{"compound": "R-niobium(V) oxide", "space_group": "C2/m, no. 12", "system": "uniaxial [010] strain of -1%", "method": "DFT (LDA)", "strain-induced change in total energy [meV atom⁻¹]": 1.035, "σ (uniaxial, tension positive) [GPa]": -2.229}